Computed values

WC gives SnSiS4 [I-4] (remark: doubtful: it includes the strain energy of another functional's geometry) a formation energy referenced to the I-42d phases of SiS2 and SnS2 of -18.86 meV/atom.